Simulation summary

Within r2SCAN, F at the Te position adjacent to a Cd vacancy defect in sphalerite-type cadmium telluride (charge state -1, Cs symmetry) is found to have an average F–Cd bond length (2 bonds of the defect F, 64-site supercell, single k-point) of 2.208 Å and a total spin magnetic moment of 0 Bohr magnetons.